Calculated properties

- Pt5Ag6 (space group C2/m), (100) surface, 9.1 Å film: DFT (r2SCAN) near-Fermi-level density of states (DOS, window half-width ≈ 0.2 eV) 0.691 states/eV per atom
- MoCo₂ (space group Cmcm, #63), (001) slab, t_film = 8.2 Å: DFT (PBEsol) near-Fermi-level density of states (DOS, window half-width ≈ 0.2 eV) 1.292 states/eV per atom, spin polarization near the Fermi level -19.20 %, maximum site-projected spin moment 0.959 μ_B
- Ti₆Sn₂O (space group P3̄m1, #164): DFT (LDA) near-Fermi-level density of states (DOS, window half-width ≈ 0.2 eV) 1.033 states/eV per atom
- Co₂CuAl₃ (space group P4/mmm, #123): hybrid DFT (HSE06) (remark: doubtful: the cells may be in different spin or electronic states, so their differences needn't come from the stated change) near-Fermi-level density of states (DOS, window half-width ≈ 0.2 eV) 0.257 states/eV per atom
- In8Sn3 (space group C2/m), (110) surface, 4.3 Å film: DFT (PBEsol) (remark: doubtful) near-Fermi-level density of states (DOS, window half-width ≈ 0.2 eV) 0.460 states/eV per atom
- WCo₂Ni (space group I4/mmm, #139), (100) slab, t_film = 3.6 Å: DFT (r2SCAN) near-Fermi-level density of states (DOS, window half-width ≈ 0.2 eV) 1.605 states/eV per atom
- La₂NiSn₄ (space group Amm2, #38): DFT (r2SCAN) near-Fermi-level density of states (DOS, window half-width ≈ 0.2 eV) 0.436 states/eV per atom
- Hf2TaMoSi2 (space group Pmn21), (100) surface, 7.0 Å film: r2SCAN+SOC near-Fermi-level density of states (DOS, window half-width ≈ 0.2 eV) 0.584 states/eV per atom
- ScTe₂ (space group Immm, #71): DFT (r2SCAN) near-Fermi-level density of states (DOS, window half-width ≈ 0.2 eV) 0.299 states/eV per atom, modulus of rigidity (Hill average) 27.87 GPa, Hill Young's modulus E_H 70.91 GPa, VRH Poisson's ratio 0.272, polycrystalline P-wave velocity 3.839 km/s, polycrystalline shear wave velocity 2.147 km/s
- BaFeCoP2 (space group I-4m2), (100) surface, 5.6 Å film: DFT (r2SCAN) near-Fermi-level density of states (DOS, window half-width ≈ 0.2 eV) 0.405 states/eV per atom, spin polarization near the Fermi level -23.68 %, maximum site-projected spin moment 2.374 μ_B
- BaAg2InSn (space group Imm2), (010) surface, 9.6 Å film: DFT (PBEsol) near-Fermi-level density of states (DOS, window half-width ≈ 0.2 eV) 0.505 states/eV per atom
- Sc2Pt2Ga, (100) film, about 8 Å thick (on the ordered crystal's own axes): DFT (r2SCAN) near-Fermi-level density of states (DOS, window half-width ≈ 0.2 eV) 0.666 states/eV per atom
- Nb₂W₂Mo₃ (space group C2/m, #12), (001) slab, t_film = 7.0 Å: DFT (PBEsol) (remark: doubtful) near-Fermi-level density of states (DOS, window half-width ≈ 0.2 eV) 0.924 states/eV per atom
- Ta₄Co₅, (100) thin film, thickness ≈ 12 Å, indexed as {110} in the underlying cubic cell: rev-vdW-DF2 near-Fermi-level density of states (DOS, window half-width ≈ 0.2 eV) 0.989 states/eV per atom
- BaIr₂PdGa₄ (space group R3̄m, #166): DFT (PBEsol) near-Fermi-level density of states (DOS, window half-width ≈ 0.2 eV) 0.347 states/eV per atom, modulus of rigidity (Hill average) 47.56 GPa, Hill Young's modulus E_H 122.4 GPa, stiffness matrix element C11 202.7 GPa, stiffness matrix element C12 85.79 GPa, stiffness matrix element C13 53.11 GPa
- V₅Ge (space group Cmmm, #65), (010) slab, t_film = 18.4 Å: DFT (PBEsol) near-Fermi-level density of states (DOS, window half-width ≈ 0.2 eV) 1.086 states/eV per atom
- Ir₃InAl₂ (space group P4/mmm, #123), (110) slab, t_film = 4.2 Å: WC near-Fermi-level density of states (DOS, window half-width ≈ 0.2 eV) 0.830 states/eV per atom
- HfCu₂In, (110) thin film, roughly 9 angstroms thick: DFT (PBEsol) near-Fermi-level density of states (DOS, window half-width ≈ 0.2 eV) 0.465 states/eV per atom
- IrRhCo₂ (space group I4̄m2, #119), (100) slab, t_film = 5.4 Å: DFT (PBEsol) near-Fermi-level density of states (DOS, window half-width ≈ 0.2 eV) 1.930 states/eV per atom, spin polarization near the Fermi level -29.93 %, maximum site-projected spin moment 1.720 μ_B
- Sc₂MoGa₅ (space group I4mm, #107): vdW-DF-C09 near-Fermi-level density of states (DOS, window half-width ≈ 0.2 eV) 0.442 states/eV per atom
- Pt₃Pd₂Ga (space group C2/m, #12), (010) slab, t_film = 8.4 Å: HISS near-Fermi-level density of states (DOS, window half-width ≈ 0.2 eV) 0.578 states/eV per atom
- InGa₄Al (space group C2/m, #12), (100) slab, t_film = 10.2 Å: DFT (PBEsol) (remark: doubtful) near-Fermi-level density of states (DOS, window half-width ≈ 0.2 eV) 0.377 states/eV per atom
- VCoPtPd (space group I4̄m2, #119), (100) slab, t_film = 7.5 Å: DFT (PBEsol) (remark: doubtful) near-Fermi-level density of states (DOS, window half-width ≈ 0.2 eV) 1.157 states/eV per atom, spin polarization near the Fermi level -55.12 %, maximum site-projected spin moment 1.467 μ_B
- CrMnSe4 (space group P2/m): HISS near-Fermi-level density of states (DOS, window half-width ≈ 0.2 eV) 0.217 states/eV per atom, spin polarization near the Fermi level 51.49 %, maximum site-projected spin moment 3.862 μ_B
- SrCaAu₂Zn₂ (space group P3̄m1, #164), (112̄0) slab, t_film = 9.0 Å: DFT (LDA) near-Fermi-level density of states (DOS, window half-width ≈ 0.2 eV) 0.503 states/eV per atom
- ZrPd2Si2 (space group Cmc21), (010) surface, 22.4 Å film: DFT (r2SCAN) near-Fermi-level density of states (DOS, window half-width ≈ 0.2 eV) 0.425 states/eV per atom
- FeRh₄ (space group I4/mmm, #139), (101) slab, t_film = 7.9 Å: DFT (PBEsol) (remark: not the ground state) near-Fermi-level density of states (DOS, window half-width ≈ 0.2 eV) 1.473 states/eV per atom, spin polarization near the Fermi level 7.76 %, maximum site-projected spin moment 2.787 μ_B
- Pt₈PdAl₂ (space group C2/m, #12), (001) slab, t_film = 11.9 Å: hybrid DFT (HSE06) near-Fermi-level density of states (DOS, window half-width ≈ 0.2 eV) 0.562 states/eV per atom
- Ti₂Ni₂CuAl₅ (space group P4/mbm, #127), (100) slab, t_film = 8.7 Å: DFT (PBEsol) near-Fermi-level density of states (DOS, window half-width ≈ 0.2 eV) 0.682 states/eV per atom
- W6Mo (space group I4/mmm): r2SCAN+SOC near-Fermi-level density of states (DOS, window half-width ≈ 0.2 eV) 0.399 states/eV per atom
- RhNi₅Cu₆ (space group P2/m, #10), (001) slab, t_film = 18.4 Å: DFT (PBEsol) near-Fermi-level density of states (DOS, window half-width ≈ 0.2 eV) 1.433 states/eV per atom, spin polarization near the Fermi level -33.22 %, maximum site-projected spin moment 0.423 μ_B
- Si3C (space group Cmcm), (001) surface, 5.0 Å film: MS-PBEl near-Fermi-level density of states (DOS, window half-width ≈ 0.2 eV) 0.396 states/eV per atom